Crystal & Symmetry & System & Functional & Remark & Result \\
\hline
Ru & P6$_3$/mmc & Cu_Ru + N_i defect complex, supercell of 96 sites, pair distance 2.02 Å, 2 shared host neighbours, N with 5 neighbouring Ru & RPBE on rescaled r2SCAN geometries & not checked against measurements & binding energy (positive for attraction) 0.266 eV \\
Mo & Im$\bar{3}$m & interstitial-interstitial H–O complex, 108-site supercell, pair separation 2.38 Å, 1 common host neighbor, H coordinated by 4 Mo and O by 4 Mo & RPBE on rescaled r2SCAN geometries & not checked against measurements & binding energy (positive for attraction) 0.229 eV \\
Rh & Fm$\bar{3}$m & Ti_Rh + N_i defect complex, separated by 4.26 Å, 1 host atom adjacent to both, 6 Rh around N, 108-site supercell & PBEsol on rescaled r2SCAN geometries & not checked against measurements; the interaction reaches far, so further shells and periodic images may matter & binding energy (positive for attraction) 0.087 eV \\
one Si atom on free-standing monolayer 1H-WS2 with two S vacancies, one in each face and as close as they can be & - & - & r2SCAN+rVV10 & barely checked against measurements & energy released on binding the free atom at its most stable site 3.82 eV; energy of the deepest site relative to adsorption on the pristine sheet -2.50 eV \\
NiSi & Pnma & Pt_Ni + H_i defect complex, MnP prototype, 96-site cell, d = 3.73 Å, non-overlapping host neighbour shells, H neighbours: 3 Ni + 2 Si & r2SCAN & not checked against measurements & binding energy (positive for attraction) 0.002 eV \\
one Zr atom on suspended single-layer 1T-TiS$_2$ with a closest-spaced pair of V_S, one per face & - & - & HSE06+rVV10 on r2SCAN+rVV10 geometries & the same calculation in r2SCAN+rVV10 missed its lab check; the empty opening is metastable; at its deepest site the atom has taken the place of one Ti, which it pushed off; a lower state that displaces an atom of the sheet isn't counted & binding strength at the deepest site, measured from the isolated atom (positive if bound) 7.03 eV; ΔE at the most stable site, relative to an adatom on the defect-free sheet -0.86 eV \\
one Se atom on free-standing graphene with a divacancy whose 4 rim atoms are replaced by O & - & - & RPBE-D3(0) on r2SCAN+rVV10 geometries & barely checked against measurements & energy released on binding the free atom at its most stable site 1.21 eV \\
single Si atom on pristine freestanding graphene & - & - & RPBE-D3(0) on r2SCAN+rVV10 geometries & barely checked against measurements & energy released on binding the free atom at its most stable site 0.43 eV \\
single K atom on unsupported 1H-phase MoTe$_2$ monolayer with one Mo atom removed & - & - & HSE06+rVV10 on r2SCAN+rVV10 geometries & the same calculation in r2SCAN+rVV10 missed its lab check & binding strength at the deepest site, measured from the isolated atom (positive if bound) 2.43 eV; saddle-point energy for passing through, measured from the free-atom limit 0.27 eV; ΔE at the most stable site, relative to an adatom on the defect-free sheet -0.86 eV; saddle-point energy for permeation through the sheet, relative to an adatom on the pristine sheet 1.83 eV \\
Cu & Fm$\bar{3}$m & Ge_Cu + O_i defect complex, supercell size: 108 sites & PBEsol on rescaled r2SCAN geometries & not checked against measurements & E$_b$ of the most stable configuration found (E$_b$ > 0 for attraction) -0.002 eV \\
one H atom on free-standing monolayer h-BN with a four-atom hole (one N and its three neighbours) whose 6 rim atoms each carry one H & - & - & rev-vdW-DF2 on r2SCAN+rVV10 geometries & barely checked against measurements & energy released on binding the free atom at its most stable site 0.11 eV; formation energy at the deepest site with ½ H$_2$ as reference 2.31 eV; energy of the deepest site relative to adsorption on the pristine sheet -0.03 eV \\
single Zr atom on unsupported 1H-phase MoTe$_2$ monolayer with one Mo atom removed & - & - & HSE06+rVV10 on r2SCAN+rVV10 geometries & the same calculation in r2SCAN+rVV10 missed its lab check & binding strength at the deepest site, measured from the isolated atom (positive if bound) 11.56 eV; saddle-point energy for passing through, measured from the free-atom limit -5.00 eV; ΔE at the most stable site, relative to an adatom on the defect-free sheet -8.97 eV; saddle-point energy for permeation through the sheet, relative to an adatom on the pristine sheet -2.42 eV \\